DFT results

1. rhombohedral As7 Ga6 In1 (R3m), neutral Vac_Ga (site 4 of 6), 42-site supercell, all Δμ = 0 relative to the elemental phases: r2SCAN+D3(BJ) (remark: doubtful) formation enthalpy 3.76 eV
2. rhombohedral Al3 Hf2 Ni1 (R3̄m), neutral Vac_Hf, 24-site supercell, all Δμ = 0 relative to the elemental phases: PBEsol formation enthalpy 2.72 eV
3. orthorhombic Cr2 Fe1 O4 (Cmcm), neutral Hᵢ, 42-site supercell, all Δμ = 0 relative to the elemental phases: PBEsol formation enthalpy 1.00 eV
4. cubic Fe4 Sc1 Ta1 (F4̄3m), neutral Nᵢ, 24-site supercell, all Δμ = 0 relative to the elemental phases: r2SCAN formation enthalpy -0.18 eV